Computed values

With RPA@PBEsol//r2SCAN+rVV10, we obtain for the reaction N(surface) + 3 HCl(g) → 3 Cl(surface) + NH3(g) on β-Si3N4(10-10) slab, initially clean, following replacement of nitrogen by chlorine (1.5 N nm⁻², 3 Cl for each) (1.32 nm² cell) (remark: not checked against measurements; a rebuilt layer, which a real surface needn't reach) a coverage-averaged reaction energy, 0 → this coverage of -5.43 eV.
Calculations on interstitial N in beta-Ga2O3 (space group C2/m) (charge +2, spin 1/2, about C1 symmetry, nucleus: Ga with 6 O at 1.91 to 2.17 Å, 3.28 Å from the atom with the most spin) with DD-PBE0 on HSE06 geometries yield a nuclear quadrupole coupling constant (NQCC) of gallium-69 of 24.3 MHz and a net spin within the atom's Voronoi cell of 0.007 electrons.
With ωB97M-V//r2SCAN+rVV10, we obtain for the ligand transfer F* + SiCl(CH3)3 → Cl* + SiF(CH3)3, which hands Cl to a top Zr atom (originally bonded to 6 F) on β-ZrF4(100) (1.54 nm² cell) (remark: r2SCAN+rVV10 missed its lab check on barriers; a lower path may exist) an activation energy from the adsorbed state of 1.02 eV, an energy of the transition state relative to the isolated reactants of -0.06 eV, an Ea,rev (from the adsorbed products) of 0.97 eV and an overall barrier including desorption (largest rise from any state to a later one) of 1.02 eV.
With LDA on r2SCAN+rVV10 geometries, we obtain for a slab of Pca2_1 Hf0.5Zr0.5O2(001) in contact on both sides with the Si face of short-circuited CoSi2(001) electrodes (12 cation planes thick, ordered alloy, fluorite-type CoSi2 strained to fit the film, abrupt single-domain model, polarization counted from cubic fluorite) (remark: the same calculation in HSE06 missed its lab check; the electrode is strained by up to 5.1%) a conduction-band offset from the electrode Fermi level (P away from the interface) of 1.22 eV, an electron barrier Φe at the interface with positive bound polarization charge of 1.22 eV, a hole barrier Φh at the interface with negative bound polarization charge of 2.75 eV and a hole barrier height for polarization directed toward the interface of 2.75 eV.